Calculations on a pair made of Cl at the O position and a native O interstitial in α-Al2O3 (space group R-3c) (most stable geometry for each charge state) with DD-r2SCAN (remark: not checked against measurements) yield a lowest eigenvalue of the elastic dipole tensor in charge state -1, with the Fermi level at the VBM (positive for lattice expansion) of 21.6 eV, an intermediate principal value of the elastic dipole tensor (positive = expansive) for charge state -1, Fermi level at the VBM of 40.8 eV and a maximum principal elastic dipole, charge -1, EF − E_VBM = 0 (positive for expansion) of 48.8 eV.